Compound, Space group, System, Functional, Remark, Result
H-covered Si(111) with one adatom bound to each topmost Si, -, "etch step (*Si)3SiBr + Br2(g) → (*Si)2SiBr2 + *SiBr (Br2 breaking the Si-Si back bond), 1.15 nm² slab model", RPBE//r²SCAN+rVV10, r2SCAN+rVV10 missed its lab check on barriers; a lower path may exist, activation barrier (from the adsorbed state) 1.78 eV; transition-state energy (relative to the separated reactants) 1.86 eV; reverse barrier (from an intermediate) 0.15 eV; overall barrier (largest rise from any state to a later one) 1.94 eV
MgO, Fm-3m, "interstitial H next to interstitial H, in its lowest form at each charge", HSE06 hybrid DFT, the pair may not be bound; not checked against measurements, "change in formation energy at a hydrostatic volume change of -1.5% (charge -2, Fermi level at the valence band top) 374 meV; change in formation energy at a hydrostatic volume change of +1.5% (charge -2, Fermi level at the valence band top) -368 meV; change in formation energy at -2% biaxial strain in the (001) plane in the most favourable orientation (charge -2, Fermi level at the valence band top) 312 meV; change in formation energy at +2% biaxial strain in the (001) plane in the most favourable orientation (charge -2, Fermi level at the valence band top) -910 meV; change in formation energy at -1% strain under uniaxial stress along [110] in the most favourable orientation (charge -2, Fermi level at the valence band top) 64 meV; change in formation energy at +1% strain under uniaxial stress along [110] in the most favourable orientation (charge -2, Fermi level at the valence band top) -292 meV"
p(2×2) asymmetric-dimer reconstruction of clean Ge(100), -, "surface Ge atom (bonded to 3 Ge, and to Cl of the adsorbate; 0.5 Å below the adsorbate-free surface's top heavy atom) beside the adsorbed product of the step MoO2Cl2 → MoO2Cl* + Cl*, surface coverage 0.78 nm⁻²", r²SCAN ΔSCF on r²SCAN+rVV10 geometries, "its lab check passed, but had no case like this; a 3p hole stands in for the 3d one; the product may have lower forms", "core-level Ge 3d5/2 binding energy (from the vacuum level of the adsorbate-free surface, calibrated to one measured line) 34.27 eV; core-level Ge 3d5/2 binding-energy shift (relative to the substrate's own line) 0.47 eV; initial-state part of the Ge 3d5/2 shift (relative to the substrate's own line) 0.32 eV; final-state (screening) part of the Ge 3d5/2 shift (relative to the substrate's own line) 0.15 eV"
wurtzite GaN with Zn on 25% of the cation sites and Hf on 25% of the cation sites, -, "stress-free, one quasi-random Ga24Zn12Hf12N48 cell, single domain", HSE06 hybrid DFT, not checked against measurements, elastic constant C11 270 GPa; elastic constant C12 131 GPa; elastic constant C13 116 GPa; elastic constant C33 201 GPa; elastic constant C44 75 GPa
regular Si-O bond near the interface of monoclinic HfO2(001) on amorphous SiO2, -, "0.6 Å into the amorphous SiO2 from interface 1, total charge 0, reaction: Si-O + H2O → Si-OH + H-O", r2SCAN meta-GGA, one path at one site in one model; the bonds that change differ from those named; only H's modes are counted; not checked against measurements, zero-point correction to the forward barrier (with hydrogen) -0.137 eV; zero-point correction to the forward barrier (with deuterium) -0.097 eV; zero-point correction to the reverse barrier (with hydrogen) -0.119 eV; zero-point correction to the reverse barrier (with deuterium) -0.084 eV; zero-point correction to the reaction energy (with hydrogen) -0.018 eV; zero-point correction to the reaction energy (with deuterium) -0.013 eV
*MoO(OH)Cl₂ + *H → *MoOCl₂ + *H₂O on Mo(321), -, -, RPBE//rev-vdW-DF2, "only an estimate, as no saddle converged; further bonds break past the saddle", activation barrier from the separately adsorbed reactants 1.98 eV
bixbyite In₂O₃, -, "point defect Cd(In), ground-state configuration in each charge state", HSE06 hybrid DFT, not checked against measurements, relaxation volume (charge 0) 2.7 Å³
pseudomorphic Ir film on Ag(110), -, -, rev-vdW-DF2, "the same calculation in r2SCAN+rVV10 missed its lab check on wetting; two layers have merged into one denser, buckled layer", energy per atom to add monolayer 3 from the unstrained bulk metal 0.68 eV